Simulation summary

Calculations on Ac$_{4}$N$_{2}$O$_{2}$BrCl (C222) with r2SCAN yield a mean Cl–neighbor distance (22 nearest neighbors) of 4.015 angstrom.